[r2SCAN+rVV10] Sn3As2Te6 (R-3m): shortest As–Te bond length = 2.86 angstrom, shortest Sn–Te bond length = 3.09 angstrom
[r2SCAN+rVV10] LaSeF (P63/mmc): electron DOS mass m_de = 2.2 mₑ, CB effective density of states at 300 K = 8e+19 cm⁻³, ΔE to next CB = 0.00 eV, hole eff. mass = 1.3 mₑ, hole density-of-states effective mass = 2.1 mₑ, valence band effective density of states N_v at 300 K = 7.9e+19 cm⁻³
[r2SCAN] La2Pd3Si2 (C2/m): La 5d orbital occupancy per atom = 2.2, occupied La 5d band center relative to the Fermi level = -2.25 eV, La 4f orbital occupancy per atom = 0.2, occupied La 4f band center relative to the Fermi level = -1.91 eV, Pd 4d orbital occupancy per atom = 9.2, occupied Pd 4d band center relative to the Fermi level = -3.49 eV
[r2SCAN] BaAg2CrS4 (I-42m): electron effective mass m* = 2.30 mₑ
[r2SCAN+rVV10] Y6Bi2As3Te (C2/m) (remark: metallic, and in good metals electrons carry most of the heat): bulk/shear modulus ratio = 1.53, longitudinal speed of sound = 4.55 km/s, transverse speed of sound = 2.69 km/s, Debye sound velocity v_D = 2.98 km/s, Debye temperature T_D = 295 K, κ_min = 0.61 W m⁻¹ K⁻¹
[r2SCAN] SmAuAs2 (Pnma): N(E_F) = 0.11 per eV per atom
[r2SCAN] ordered Ba0.05Ca0.95 (P4/mmm): PDOS(E_F) of barium 5d orbitals per eV per atom of Ba = 1.53, PDOS(E_F) of calcium 3d orbitals per eV per atom of Ca = 0.87
[r2SCAN] HoRuGe (Pnma): second-order elastic constant C44 = 56.9 GPa, second-order elastic constant C55 = 45.8 GPa, second-order elastic constant C66 = 68.3 GPa